DFT results

r2SCAN+SOC predicts that Ru$_{7}$Al (P-6m2) has a theoretical band gap of 0.00 eV.

DD-r2SCANH gives KTaO3 (Pm-3m) (+1.5% biaxial strain in the (110) plane, other dimensions held) a theoretical band gap of 3.85 eV. In experiments on KTaO3 (Pm-3m), the band gap is 3.6 eV (n-type).